{"compound": "S at the Σ5 (310)[001] symmetric tilt grain boundary in fcc Cu", "system": "one solute atom per 0.81 nm²", "method": "RPBE", "remark": "the same calculation in r2SCAN missed its lab check", "segregation energy from a substitutional site in bulk Cu (negative if bound) (most stable site) [eV]": -0.85}